With DFT-PBEsol, we obtain for a (100)-oriented surface of V10Mo (space group C2/m) (5.3 Å thick film) a density of states within about 0.2 eV of the Fermi level of 1.532 states/eV per atom. With DFT-HSE06, we obtain for O_N (next to 1 Y and 5 Zr) in YZr2N3 (space group I4/mmm) (1 in every 15 substituted) (remark: doubtful) a substitution energy of -1.65 eV. Calculations on a neutral S vacancy (site 2 of 3) in a sheet of Bi5SbS3Te6 (30-atom cell) with r2SCAN+D3(BJ)-ATM (remark: doubtful: the cells may differ in a second way, such as a distortion that only some of them made, so their differences needn't come from the stated change) yield a theoretical widest gap near the Fermi level of 0.977 eV and a theoretical gap between filled and empty levels of 0.977 eV. Calculations on a (100)-oriented surface of Cs2NbSeCl5 (space group I4mm) (14.6 Å thick film) with MS2 yield an ionization potential of 6.44 eV.